Calculated properties

| formula | symmetry | method | remark | mixing energy relative to IrSn and IrPb in the P63/mmc structure [meV per atom] |
|---|---|---|---|---|
| PbSnIr2 | Amm2 | vdW-DF-C09 | doubtful: it includes the strain energy of another functional's geometry | 5.249 |